{"compound": "MgZn2P2 (magnesium zinc phosphide)", "space_group": "P-3m1", "method": "GGA-PBEsol", "lowest zone-center optical phonon frequency (negative if imaginary) [cm^-1]": 97.04}
{"compound": "intermetallic La3AuGa2", "space_group": "P4/mmm", "method": "GGA-PBEsol", "lowest zone-center optical phonon frequency (negative if imaginary) [cm^-1]": 52.18}
{"compound": "MgPb4Se5", "space_group": "C2/m", "method": "MACE-MPA-0 (machine-learned potential)", "lowest zone-center optical phonon frequency (negative if imaginary) [cm^-1]": 36.39}
{"compound": "intermetallic Sc4FeBi", "space_group": "C2/c", "method": "SevenNet-l3i5 (machine-learned potential)", "lowest zone-center optical phonon frequency (negative if imaginary) [cm^-1]": 48.75}
{"compound": "Y2PtAg", "space_group": "P4/mmm", "method": "GGA-PBEsol", "lowest zone-center optical phonon frequency (negative if imaginary) [cm^-1]": 72.65}
{"compound": "intermetallic BaSr2Au6", "space_group": "P6/mmm", "method": "PET-OMat-S (machine-learned potential)", "lowest zone-center optical phonon frequency (negative if imaginary) [cm^-1]": 33.33}
{"compound": "intermetallic CoNiCu2", "space_group": "P3m1", "method": "MACE-MPA-0 (machine-learned potential)", "lowest zone-center optical phonon frequency (negative if imaginary) [cm^-1]": 83.35}
{"compound": "Fe2Pd5", "space_group": "C2/c", "method": "EAM (force field)", "lowest zone-center optical phonon frequency (negative if imaginary) [cm^-1]": 80.37}
{"compound": "intermetallic Nb4W3", "space_group": "R-3m", "method": "MACE-MPA-0 (machine-learned potential)", "lowest zone-center optical phonon frequency (negative if imaginary) [cm^-1]": 120.5}
{"compound": "intermetallic Mg3ZrPt2", "space_group": "Pmc21", "method": "PET-OMat-S (machine-learned potential)", "lowest zone-center optical phonon frequency (negative if imaginary) [cm^-1]": 39.82}
{"compound": "intermetallic Fe2CoNi2", "space_group": "R-3m", "method": "PET-OMat-S (machine-learned potential)", "lowest zone-center optical phonon frequency (negative if imaginary) [cm^-1]": 76.75}
{"compound": "intermetallic TiPt2CuAl2", "space_group": "P2/m", "method": "GGA-PBEsol", "lowest zone-center optical phonon frequency (negative if imaginary) [cm^-1]": 39.20}